I4/mcm V5Si3(110) on P-4m2 InGaAs2(100) [zincblende (110)] by r²SCAN+rVV10 -> shortest distance across 2.42 Å, interface dipole -0.48 eV
SiGe (Ge content 18.75%)–Ge heterointerface on a (001) Ge substrate by HSE06 + SOC -> electron barrier from the first layer into the second 0.628 eV, hole barrier from the first layer into the second -0.426 eV, calculated first layer's gap 0.513 eV, calculated second layer's gap 0.716 eV
La3Sn7 on AlSb(001) by r²SCAN with HSE06 band edges (remark: this method failed its lab check) -> electron barrier 0.45 eV, hole barrier 1.12 eV
MgSSe (Se content 75%)–GaAsSb (Sb content 81.25%) heterointerface on a (110) InP substrate by HSE06 + SOC -> hole barrier from the first layer into the second -2.785 eV, calculated first layer's gap 3.614 eV, calculated second layer's gap 0.625 eV